DFT results

YPdIn4 [Cmcm]
functional: r2SCAN meta-GGA
spectral reflectance R(λ) at 450 nm: 63 %
spectral reflectance R(λ) at 550 nm: 66 %
spectral reflectance R(λ) at 633 nm: 65 %
spectral reflectance R(λ) at 650 nm: 64 %

Ca3Cu9Al2 [Immm]
functional: r2SCAN meta-GGA
ρλ along the worst axis: 33.1 ×10⁻¹⁶ Ω m²

ordered Ga0.5Al0.5PO4 [C2]
functional: r2SCAN with spin–orbit coupling
r²SCAN bandgap including SOC: 5.75 eV

P2O5 (phosphorus pentoxide) [P4_12_12]
functional: r2SCAN meta-GGA
⟨q_Bader⟩(P): 3.89 e
⟨q_Bader⟩(O): -1.56 e

Sr2Ni4GeSb3 [P-4m2]
functional: r2SCAN meta-GGA
5s orbital population per Sb atom (occupied states): 1.7
band center ε_5s − EF of occupied Sb states: -9.96 eV
5p orbital population per Sb atom (occupied states): 3.9
band center ε_5p − EF of occupied Sb states: -3.46 eV

intermetallic Hf5Zr [P-62m]
functional: r2SCAN meta-GGA
ρλ along the worst axis: 17.4 ×10⁻¹⁶ Ω m²

C14H15NO2S [P-1]
functional: HSE06 hybrid DFT
theoretical minimum direct energy gap: 5.14 eV
theoretical band gap with SOC: 5.09 eV

LaCu2Sn [Pmmn]
functional: r2SCAN meta-GGA
5s orbital population per Sn atom (occupied states): 1.4
band center ε_5s − EF of occupied Sn states: -7.98 eV
5p orbital population per Sn atom (occupied states): 3.2
band center ε_5p − EF of occupied Sn states: -2.88 eV

Na7Al(CO3)2(HCO3)2F4 [P-1]
functional: r2SCAN meta-GGA
electron band mass: 0.61 m₀

intermetallic ScPd6Al [P4/mmm]
functional: r2SCAN meta-GGA
remark: metallic, and in good metals electrons carry most of the heat
Pugh's ductility index (B/G): 3.03
longitudinal acoustic velocity: 5.00 km/s
speed of sound (transverse waves): 2.40 km/s
mean sound speed: 2.69 km/s
Debye temp.: 325 K
minimal lattice thermal conductivity (k_min): 0.89 W/m·K

intermetallic Hf2Zn2Ga [C2/m]
functional: r2SCAN meta-GGA
CIE L*: 75
color coordinate a*: -1
CIELAB yellow-blue coordinate b*: 5
C* (CIELAB color): 5

strontium cobalt iron oxide Sr3CoFe2O9 [C2/m]
functional: r2SCAN+U
remark: metallic, and in good metals electrons carry most of the heat
Pugh's ductility index (B/G): 1.59
longitudinal acoustic velocity: 7.01 km/s
speed of sound (transverse waves): 4.10 km/s
mean sound speed: 4.55 km/s
Debye temp.: 601 K
minimal lattice thermal conductivity (k_min): 1.7 W/m·K

calcium rhodium silver carbide Ca2RhAgC [P4/mmm]
functional: r2SCAN meta-GGA
N_3d(EF) of Ca in states/(eV·Ca atom): 0.27
N_4d(EF) of Rh in states/(eV·Rh atom): 0.34
N_4d(EF) of Ag in states/(eV·Ag atom): 0.022
N_2p(EF) of C in states/(eV·C atom): 0.30

SrPd3Ag2 [P6/mmm]
functional: r2SCAN meta-GGA
EFG tensor eigenvalue Vzz for Sr: 3.13 ×10²¹ V/m²
EFG asymmetry parameter η at the Sr site: 0.00
abs(CQ) for Sr: 23.1 MHz
highest Sr NQR frequency: 3.85 MHz
EFG tensor eigenvalue Vzz for Pd: -5.62 ×10²¹ V/m²
EFG asymmetry parameter η at the Pd site: 0.96

PbFe3O(PO4)3 [P2_1/m]
functional: r2SCAN+U
electron effective mass along b: 1.5 m₀

cesium gadolinium silver selenide CsGd2Ag3Se5 [Cmcm]
functional: r2SCAN+rVV10
electron band mass: 0.30 m₀

intermetallic MnAgZn4 [P4/mmm]
functional: r2SCAN meta-GGA
λ at the reflectance dip: 560 nm
reflectance at the dip minimum: 60 %

intermetallic SrZn3Al4 [P4/mmm]
functional: r2SCAN meta-GGA
shear modulus μ: 45.5 GPa
elastic modulus (E): 111 GPa
Poisson's ratio: 0.22
crystallographic density Dx: 4.23 g/cm³
bulk modulus −V(∂P/∂V): 67.3 GPa
universal elastic anisotropy index: 0.15

barium copper antimonide BaCu2Sb2 [P4/nmm]
functional: r2SCAN meta-GGA
formation enthalpy: -0.5 eV/atom

CaYIn4 [Pmmm]
functional: r2SCAN meta-GGA
elastic modulus c44: 28.1 GPa
elastic modulus c55: 38.9 GPa
elastic modulus c66: 42.3 GPa

intermetallic MgFeZn [Imma]
functional: r2SCAN meta-GGA
average volume of magnesium atoms by Bader partitioning: 6.4 Å^3
average volume of iron atoms by Bader partitioning: 19.8 Å^3
average volume of zinc atoms by Bader partitioning: 19.9 Å^3

cesium thallium actinium chloride CsTl2AcCl6 [R3]
functional: r2SCAN+rVV10
theoretical Eg^dir (with SOC): 4.34 eV

C13H9N3O [Cc]
functional: r2SCAN+rVV10 shifted to the HSE06 gap
long-wavelength refractive index: 2.11
ε∞: 4.46
real refractive index (589 nm): 2.68
zero-frequency electronic birefringence Δn(0): 1.249
Δn at 589 nm: 2.353
threshold energy for direct absorption of 1 per micrometer: 2.36 eV

Ba7H12I2 [P-6]
functional: r2SCAN meta-GGA
energy above the ground-state hull: 5 meV per atom
cohesive energy of the solid: 3.01 eV/atom
crystallographic density Dx: 4.56 g/cm³
DFT+SOC formation energy: -0.870 eV/atom